Simulation summary

Q: What does r²SCAN give for the Rh_Ge defect in ilmenite-type zinc metagermanate (R3̄, #148) (1 out of 8)?
A: The a is 4.991 Å, the unit-cell edge length c is 13.84 Å, the average distance from the dopant site to its 6 nearest neighbors is 1.990 Å and the atomic volume change ΔΩ/Ω0 is 0.875 %.

Task: estimate the GAM result for the P_Si defect (site 5 of 6) in Sn₂Ge₂Si₃ (P1, #1) (1 out of 12) (remark: doubtful: it includes the strain energy of another functional's geometry).
Answer: ΔE_sub 0.37 eV

Task: estimate the PBEsol result for RbBaHgBi (F4̄3m, #216).
Answer: electron effective mass m* 0.16 m_e

Q: What does r²SCAN give for the In_Ge defect (next to 3 Ge and 1 Sn) in ordered Sn₀.₆Ge₀.₄ (Cm, #8) (1 out of 12)?
A: The density of states within about 0.4 eV of the Fermi energy is 0.142 states/eV per atom.

Q: What does r²SCAN give for MgGe₂O₅ (Pbam, #55)?
A: The formation enthalpy is -2.13 eV atom⁻¹.

Q: What does r²SCAN give for the Al_Ge⁰ defect in Al₅Ge (Cmmm, #65) (simulation box of 36 atoms)?
A: The density of states within about 0.4 eV of the Fermi energy is 0.384 states/eV per atom.

Task: estimate the PBEsol+DMFT result for the Co_Mg defect in wolframite-type magnesium wolframate (1 out of 8).
Answer: long-time d-shell moment in the paramagnet (maximum over sites) 2.850 Bohr magnetons and max. d-shell μ_inst 2.881 Bohr magnetons

Q: What does HSE06 give for TlHfS₂F (P2₁/m, #11)?
A: The computed Eg^dir is 2.225 eV.

Task: estimate the r²SCAN result for Cd substituting for Ni in SrLaNiO4 (I4mm) (1 in 5) (remark: doubtful: two programs disagree under PBEsol).
Answer: ΔE_sub 1.52 eV

Q: What does MACE-MPA-0 (machine-learned potential) give for TaNbWMo (P4mm, #99)?
A: The arithmetic mean of the Voigt and Reuss shear moduli is 82.94 GPa, the VRH Young's modulus is 226.2 GPa, the elastic constant C11 is 469.5 GPa, the elastic constant C12 is 175.9 GPa, the elastic constant C13 is 179.4 GPa and the elastic constant C33 is 475.3 GPa.
Experimentally, TaNbWMo (Im-3m) has a Young's modulus of 220 GPa (296 K, from compression stress-strain curve, compression test).

Task: estimate the BEEF-vdW result for the Mg_Ta⁰ defect in Mg₅Ta₃N₈ (R3̄m, #166) (supercell size: 32 atoms, reference: pure elements) (remark: doubtful: it includes the strain energy of another functional's geometry).
Answer: formation energy 2.17 eV

Task: estimate the PET-MAD-S 1.6 (machine-learned potential) result for the (0001) surface of Rh7Pt2 (P-31m) (13.2 Å film).
Answer: surface energy γ 2.43 J/m^2

Q: What does optB86b-vdW give for Mg₃SnSTe₃ (Cm, #8)?
A: The median optical transition energy is 3.296 eV.

Q: What does PBEsol give for the (001) facet of LaRhGe₂ (Cmcm, #63) (thickness t = 4.3 Å)?
A: The density of states within about 0.2 eV of the Fermi energy is 0.854 states/eV per atom.

Task: estimate the LDA result for Y3IrPdAgIn3 (P3).
Answer: density of states within about 0.4 eV of the Fermi energy 0.550 states/eV per atom

Q: What does PBEsol give for PtPdTe₂Se₂ (P2₁/c, #14)?
A: The average volume per atom is 21.5 Å^3/atom.

Q: What does PBEsol give for Ag₂NiO₂ (R3̄m, #166) (remark: doubtful)?
A: The spin polarisation in the vicinity of the Fermi level is 37.32 %.

Task: estimate the MACE-MPA-0 (machine-learned potential) result for La5As2P2Sb (C2/m).
Answer: arithmetic mean of the Voigt and Reuss shear moduli 40.18 GPa, VRH Young's modulus 98.63 GPa, highest phonon frequency at q = 0 for the cell used in the calculation 225.3 cm-1, mixing enthalpy with respect to C2/m La₅P₄Sb and C2/m La₅As₄Sb 4.970 meV per atom, Poisson's ratio (Hill) 0.227 and isotropic aggregate VP 4.470 km s⁻¹

Q: What does LDA give for a free-standing 2D crystal of Hf₂SnSe₅Te (Cm, #8) (1L)?
A: The density of states within about 0.2 eV of the Fermi energy is 0.190 states/eV per atom.

Task: estimate the LDA result for the V_Tl⁰ defect in Tl₂WCl₄Br₂ (C2/m, #12) (simulation box of 36 atoms).
Answer: density of states within about 0.4 eV of the Fermi energy 0.797 states/eV per atom

Q: What does PBEsol give for the (110) surface of TiW3 (Fm-3m) (6.7 Å film)?
A: The vacuum work function is 4.83 eV.

Task: estimate the r²SCAN result for VNi₄Al (C2/m, #12).
Answer: K0 210 GPa

Q: What does PBEsol give for the V_Cu⁰ defect in PdNiCu (I4mm, #107) (supercell size: 27 atoms, reference: pure elements)?
A: The formation energy is 1.63 eV.

Q: What does rVV10 give for the (110) facet of TaIrZn₂ (F4̄3m, #216) (thickness t = 8.7 Å)?
A: The computed Eg is 0.00 eV.

Q: What does r²SCAN give for Pd substituting for Rh in Ca4RhAg3 (R-3m) (1 in 4)?
A: The ΔE_sub is -0.63 eV.

Task: estimate the HSE06 result for the Ge_Al defect in AlVO₄ (aluminium orthovanadate) (F4̄3m, #216) (doped with 25% germanium).
Answer: computed widest gap in the density of states around EF 3.212 eV, computed energy separation between the highest filled and lowest empty states 0.253 eV, net spin magnetization integrated over the cell 1 Bohr magnetons and maximum local spin moment 0.236 Bohr magnetons

Task: estimate the r²SCAN result for the Cr_Nb defect in HfNb₂AlC₂ (P6₃/mmc, #194) (doped with 25% chromium).
Answer: density of states within about 0.4 eV of the Fermi energy 0.300 states/eV per atom, spin polarisation in the vicinity of the Fermi level 20.53 %, net spin magnetization integrated over the cell 2.546 Bohr magnetons and maximum local spin moment 2.304 Bohr magnetons

Task: estimate the HSE06 result for the (112̄0) facet of MgHg₂ZnTe₄ (R3m, #160) (thickness t = 11.3 Å).
Answer: computed Eg^dir 1.648 eV

Q: What does r²SCAN give for the (110) surface of Zr2InAl (P4/mmm) (4.3 Å film)?
A: The density of states within about 0.2 eV of the Fermi energy is 1.781 states/eV per atom.

Q: What does HSE06 give for a neutral Al vacancy (site 4 of 6) in Ga4Al6P5Sb5 (P1) (40-atom cell)?
A: The computed energy separation between the highest filled and lowest empty states is 0.000 eV.

Q: What does PBEsol give for the (001) facet of wolframite-type magnesium molybdate (thickness t = 7.3 Å)?
A: The surface energy γ is 1.09 J/m^2.

Task: estimate the r²SCAN result for Nb₄CrN₅ (I4/m, #87).
Answer: S-wave velocity of the polycrystalline material 4.058 km s⁻¹ and elastic-constant Debye temperature TD 618.8 K